Computed values

BEEF-vdW gives the CuY2Ge6 (0 1 0) surface (#38) (t_film = 8.0 Å) (remark: doubtful: it includes the strain energy of another functional's geometry) a surface energy σ of 0.80 J/m2.
DFT (r2SCAN) gives the Zn4CdS4Se (1 0 0) surface (#119) (t_film = 7.8 Å) a surface energy σ of 0.48 J/m2.
DFT (LDA) predicts that the CuScOS (11-20) surface (#166) (t_film = 5.4 Å) (remark: doubtful: it includes the strain energy of another functional's geometry) has a surface energy σ of 1.17 J/m2.
SevenNet-l3i5 (machine-learned potential) predicts that the Zn4AgSr5 (1 0 1) surface (#123) (t_film = 7.5 Å) has a surface energy σ of 0.34 J/m2.
MACE-MPA-0 (machine-learned potential) predicts that the (100) surface of Mg3Ag2Ga9 (C2/m) (12.0 Å film) has a surface energy σ of 0.60 J/m2.
hybrid DFT (HSE06) gives the Ir2HfY (1 1 0) surface (#123) (t_film = 9.1 Å) (remark: doubtful: it includes the strain energy of another functional's geometry) a surface energy σ of 1.67 J/m2.
DFT (r2SCAN) predicts that the Pd3RhSc4 (1 1 0) surface (#123) (t_film = 6.8 Å) has a surface energy σ of 1.38 J/m2.
DFT (r2SCAN) predicts that the (11-20) surface of HfAuZn4 (P6/mmm) (8.6 Å film) has a surface energy σ of 1.36 J/m2.
DFT (r2SCAN) gives the Pd7ZrAs2 (1 0 0) surface (#139) (t_film = 6.1 Å) a surface energy σ of 1.36 J/m2.
r²SCAN+rVV10 gives the RhFeSrAs2 (1 0 0) surface (#119) (t_film = 6.0 Å) (remark: doubtful: it includes the strain energy of another functional's geometry) a surface energy σ of 1.12 J/m2.
hybrid DFT (HSE06) predicts that the (100) surface of RhNiP (P4/nmm) (3.5 Å film) (remark: doubtful: it includes the strain energy of another functional's geometry) has a surface energy σ of 1.73 J/m2.
PET-OMat-S (machine-learned potential) gives the Al3Co4Ta (1 0 0) surface (#139) (t_film = 8.2 Å) a surface energy σ of 1.95 J/m2.
EAM (force field) gives the Ni3Pt3Co (0 1 0) surface (#44) (t_film = 9.0 Å) a surface energy σ of 2.34 J/m2.
DFT (r2SCAN) gives the NpAsS (1 0 0) surface (#129) (t_film = 7.6 Å) a surface energy σ of 1.07 J/m2.
PET-OMAD-S (machine-learned potential) gives the PtIrCaSi2 (1 0 0) surface (#129) (t_film = 4.1 Å) a surface energy σ of 1.53 J/m2.
MACE-MPA-0 (machine-learned potential) predicts that the Sn5As4P (1 0 0) surface (#139) (t_film = 4.0 Å) has a surface energy σ of 0.26 J/m2.
N12-SX gives the TlRbI2 (10-10) surface (#166) (t_film = 7.2 Å) (remark: doubtful: it includes the strain energy of another functional's geometry) a surface energy σ of 0.17 J/m2.
PBEsol+SOC gives the Ni2Pt3Co (1 0 0) surface (#12) (t_film = 12.9 Å) (remark: doubtful: it includes the strain energy of another functional's geometry) a surface energy σ of 1.95 J/m2.
MACE-MPA-0 (machine-learned potential) gives the (100) surface of UPAs (P4/nmm) (7.6 Å film) a surface energy σ of 1.36 J/m2.
hybrid DFT (HSE06) predicts that the MoW6 (1 0 0) surface (#139) (t_film = 6.3 Å) (remark: doubtful: it includes the strain energy of another functional's geometry) has a surface energy σ of 4.39 J/m2.
HSE12s+SOC predicts that the MoCaBa2O6 (0 1 0) surface (#12) (t_film = 5.9 Å) (remark: doubtful: it includes the strain energy of another functional's geometry) has a surface energy σ of 0.91 J/m2.
DFT (r2SCAN) gives the (11-20) surface of CoNiCu4 (P3m1) (3.7 Å film) (remark: doubtful: it includes the strain energy of another functional's geometry) a surface energy σ of 2.00 J/m2.
DFT-PBEsol predicts that the ZnNa2PH (0 1 0) surface (#11) (t_film = 9.9 Å) has a surface energy σ of 0.56 J/m2.
hybrid DFT (HSE06) predicts that the AlGa3PSb3 (11-20) surface (#156) (t_film = 8.4 Å) has a surface energy σ of 0.44 J/m2.
HISS+SOC gives the NiHfGe2 (1 0 0) surface (#129) (t_film = 9.5 Å) (remark: doubtful: it includes the strain energy of another functional's geometry) a surface energy σ of 1.88 J/m2.
MACE-MPA-0 (machine-learned potential) gives the VNb2ZrN4 (1 0 0) surface (#44) (t_film = 4.5 Å) a surface energy σ of 2.01 J/m2.
DFT (r2SCAN) predicts that the PdCo4Sc5 (1 1 0) surface (#123) (t_film = 6.5 Å) has a surface energy σ of 1.83 J/m2.
PET-OMat-S+D3(BJ) (machine-learned potential) gives the zinc-blende InP (1 1 0) surface (#216) (t_film = 10.4 Å) a surface energy σ of 0.81 J/m2. When it is measured, the surface energy is 0.86 J/m² ((110) face, fracture surface energy).
DFT-PBEsol gives the (11-20) surface of Co2Ag2Cu (R3m) (8.0 Å film) a surface energy σ of 1.41 J/m2.
vdW-DF-cx predicts that the InPd7 (1 0 0) surface (#139) (t_film = 7.8 Å) (remark: doubtful: it includes the strain energy of another functional's geometry) has a surface energy σ of 1.92 J/m2.
DFT (r2SCAN) predicts that the FeLaSi2 (11-20) surface (#166) (t_film = 5.9 Å) (remark: doubtful: it includes the strain energy of another functional's geometry) has a surface energy σ of 1.51 J/m2.
DFT (LDA) predicts that the RuWO4 (1 0 0) surface (#65) (t_film = 10.2 Å) (remark: doubtful: it includes the strain energy of another functional's geometry) has a surface energy σ of 1.99 J/m2.